First-principles data

Formula & Symmetry & Functional & Remark & Largest local spin magnetic moment μ$_{spin}$ [Bohr magnetons] \\
\hline
tetragonal CaMnFeP$_2$ & I$\bar{4}$m2 & PBEsol & doubtful & 0.347 \\